DFT results

Crystal; Case; Functional; Remark; Result
amorphous SiO2 with fluorine, reconstructed; one impact of a neutral 35 eV Ar atom, incident along the normal, aimed at a point 0.1 Å from the highest Si atom, on a line that passes 0.89 Å from F 0.8 Å above the top and 0.10 Å from Si 0.4 Å below the top, slab at 0 K, depths below the host's highest atom, negative above it; r²SCAN molecular dynamics; "one trajectory, not a mean; a learned potential made the glass"; "E_kin of the projectile at 1 fs 35.01 eV; E_kin of the projectile at 6 fs 34.89 eV; E_kin of the projectile at 11 fs 33.38 eV; E_kin of the projectile at 16.4 fs 25.14 eV; E_kin of the projectile at 17.5 fs 22.54 eV; E_kin of the projectile at 23.9 fs 13.66 eV"
initially bare Si(100), with buckled dimers (p(2×2)), after adding 13.5 F per nm²; one impact of a neutral 25 eV He atom, incident along the normal, on a line that passes 0.72 Å from F 1.0 Å above the top and 1.81 Å from Si 0.2 Å below the top, slab at 0 K, depths below the host's highest atom, negative above it; r²SCAN molecular dynamics; one trajectory, not a mean; "E_kin of the projectile at 0.4 fs 24.99 eV; E_kin of the projectile at 2.2 fs 24.92 eV; E_kin of the projectile at 4.1 fs 23.99 eV; E_kin of the projectile at 6 fs 17.84 eV; E_kin of the projectile at 8.6 fs 16.60 eV; E_kin of the projectile at 10.8 fs 20.24 eV"